Boltzmann equation in r²SCAN predicts that B-Nb2O5 in C2/c, monoclinic has a share of the lattice thermal conductivity that is tunnelling between modes at 600 K by the Boltzmann equation in r2SCAN of 21.67 %, a ratio of the best direction's lattice thermal conductivity to the worst's at 600 K by the Boltzmann equation in r2SCAN of 1.48, a lattice thermal conductivity in its worst direction at 600 K by the Boltzmann equation in r2SCAN of 3.10 W/(m K), a mean width of the phonons, as a share of their frequency, at 600 K by the Boltzmann equation in r2SCAN of 4.75 % and a mean lattice thermal conductivity in r2SCAN at 600 K of 3.83 W/(m K).